Simulation summary

rev-vdW-DF2//r²SCAN+rVV10 gives the reaction [C2H3O2]* + HfCl4 → Cl* + [C2H3O2]HfCl3* at a full inhibitor layer of acetic acid (bound by AcOH → C2H3O2* + ½ H2; 5.2 per nm²) on pristine cubic TaN(100), distorted (supercell area of 1.54 nm²) (remark: not checked against measurements; in the adsorbed product the ligand only bridges to the surface; the ideal slab's distortion is peculiar to this cell) a reaction energy (from the separated reactants to the adsorbed products) of -0.65 eV. rev-vdW-DF2//r²SCAN+rVV10 predicts that the reaction Ru(PhEt)(Et-chd) → Ru(PhEt)* + Et-chd (Ru(PhEt)(Et-chd) = (1-ethyl-1,4-cyclohexadiene)(ethylbenzene)ruthenium) on amorphous Si2N2O functionalized with NH2 at 1.7/nm², OH at 3.4/nm² and NH at 3.4/nm² (supercell area of 1.18 nm²) (remark: not checked against measurements; its edge-sharing tetrahedra may be unusually reactive; one patch of a glass that a learned potential made; the slab has a lower form) has a reaction energy (from the separated reactants to the separated products) of 1.81 eV. r²SCAN+rVV10 predicts that MoCl5 adsorbed on a full inhibitor layer of ethanol (bound by EtOH → C2H5O* + ½ H2; 5.4 per nm²), less one molecule per cell, on clean Co(0001) (supercell area of 1.47 nm²) (remark: not checked against measurements; the reference layer relaxed to a lower form) has a molecular adsorption energy (negative if bound) of -3.85 eV. optB88-vdW//r²SCAN+rVV10 gives the reaction Ru(EtCp)2 → C14H17Ru* + H* (by C-H scission; Ru(EtCp)2 = bis(ethylcyclopentadienyl)ruthenium) at a full inhibitor layer of imidazole (bound by imidazole → C3H3N2* + ½ H2; 4.4 per nm²), less one molecule per cell, on clean Ru(0001) (supercell area of 1.57 nm²) (remark: not checked against measurements) a transition-state energy (relative to the separated reactants) of -0.22 eV, an activation barrier (from the adsorbed state) of 0.80 eV, a shift of the transition-state energy by the inhibitor (inhibited less uninhibited surface, each at its best site) of 1.46 eV and a reaction energy (from the separated reactants to the adsorbed products) of -0.27 eV. optB88-vdW//r²SCAN+rVV10 predicts that the reaction C8H20NSi* + H2 → SiMe2(nBu)(NMe2) + H* at a full inhibitor layer of butyl(dimethylamino)dimethylsilane (bound by SiMe2(nBu)(NMe2) → SiC8H20N* + ½ H2; 2.0 per nm²) on clean W(110) (supercell area of 1.48 nm²) (remark: r2SCAN+rVV10 missed its lab check on layers' densities and losses) has a reaction energy (from the separated reactants to the adsorbed products) of -0.43 eV, a reaction energy (from the separated reactants to the separated products) of 0.57 eV and a desorption energy of the gaseous product of 1.00 eV. optB88-vdW//r²SCAN+rVV10 predicts that the reaction MoOCl4 → MoOCl4* (in which the surface's O-H bond parts) on amorphous HfO2 surface bearing 6.7 OH groups per nm² (supercell area of 1.19 nm²) (remark: r2SCAN+rVV10 missed its lab check on barriers; a structure isn't fully relaxed; its electronic state is in doubt; one patch of a glass that a learned potential made; other bonds change too) has a transition-state energy (relative to the separated reactants) of -0.29 eV. transition-state theory on ωB97M-V//r²SCAN+rVV10 predicts that (cyclopentadienyl)indium adsorbed on a full inhibitor layer of aniline (bound by aniline + OH* → C6H6N* + H2O; 4.5 per nm²) on amorphous Al2O3 surface bearing 7.2 OH groups per nm² (1.11 nm² slab cell, gas phase at 10 Pa) (remark: not checked against measurements; one patch of a glass that a learned potential made; the slab has a lower form; with estimated vibrations) has a log10 of the equilibrium fractional coverage by the intact molecule, ignoring reactions (250 °C) of -9.0. transition-state theory on rev-vdW-DF2//r²SCAN+rVV10 predicts that bis(ethylcyclopentadienyl)ruthenium adsorbed on a full inhibitor layer of CF3C2H4SH (bound by CF3C2H4SH → C3H4SF3* + ½ H2; 5.6 per nm²), less one molecule per cell, on bare TiN(100) (1.78 nm² cell, gas at 10 Pa) (remark: not checked against measurements; with estimated vibrations) has a log10 of the equilibrium fractional coverage by the intact molecule, ignoring reactions (250 °C) of -9.3.